Ga3PAsSb (C222)
functional: rev-vdW-DF2
remark: doubtful: it includes the strain energy of another functional's geometry
E_form: -0.24 eV/atom

Mg2LaScMn4Al2 (C222, No. 21)
functional: LDA
remark: doubtful: it includes the strain energy of another functional's geometry
E_form: 0.25 eV/atom

SrCaSn2Te4 (P2/m, No. 10)
functional: PET-OMat-S (machine-learned potential)
E_form: -0.96 eV/atom

BaPb2S3 (P-3m1)
functional: PET-OMat-S (machine-learned potential)
E_form: -1.05 eV/atom

Ta4TiW5 (P4/mmm, No. 123)
functional: r²SCAN
E_form: -0.05 eV/atom

ordered Ge0.625Si0.375 (P-43m, No. 215)
functional: HSE06
remark: doubtful: it includes the strain energy of another functional's geometry
E_form: 0.02 eV/atom

Cs2TeCl4IBr (I4mm, No. 107)
functional: LDA
remark: doubtful: it includes the strain energy of another functional's geometry
E_form: -1.41 eV/atom

Nb2Pt3 (I4/mmm)
functional: PET-OMat-S (machine-learned potential)
E_form: -0.59 eV/atom

Cs3CdH5 (I4/mcm, No. 140)
functional: mBEEF
E_form: -0.28 eV/atom

ZnIn3PTe4 (P1)
functional: WC
remark: doubtful: it includes the strain energy of another functional's geometry
E_form: -0.29 eV/atom

Hf5Ta (P-62m, No. 189)
functional: HSE06
E_form: 0.10 eV/atom

Ta4Nb2C3 (P31m, No. 157)
functional: PBEsol
E_form: -0.63 eV/atom

ordered BaS0.25Se0.75 (Cmmm, No. 65)
functional: PET-OMAD-S+D3(BJ) (machine-learned potential)
E_form: -2.10 eV/atom

SrCaPt3Zn (R3m)
functional: r²SCAN
E_form: -0.92 eV/atom

Mg4CoPt3Sb4 (P-43m, No. 215)
functional: PET-OMat-S (machine-learned potential)
E_form: -0.58 eV/atom

HfCuSn (F-43m, No. 216)
functional: LDA
E_form: -0.21 eV/atom

LiCaBN2 (I-4m2)
functional: r²SCAN
E_form: -1.15 eV/atom

Cd2HgAsI3 (Pm, No. 6)
functional: r²SCAN
E_form: -0.57 eV/atom

KNS3 (R3m, No. 160)
functional: HSE06
E_form: 0.05 eV/atom

Rb2PoCl6 (Fm-3m, No. 225)
functional: MS-B86bl
E_form: -1.32 eV/atom

sodium tribromide (NaBr3) (P-1, No. 2)
functional: MS-PBEl
remark: doubtful: it includes the strain energy of another functional's geometry
E_form: -0.84 eV/atom

Cu2Sn2As3Sb (C2)
functional: LDA
remark: doubtful: it includes the strain energy of another functional's geometry
E_form: 0.05 eV/atom

Y4In2O9 (Cm, No. 8)
functional: SevenNet-0+D3(BJ) (machine-learned potential)
E_form: -2.94 eV/atom

Hf2Au3Li (P4mm)
functional: LDA
E_form: -0.47 eV/atom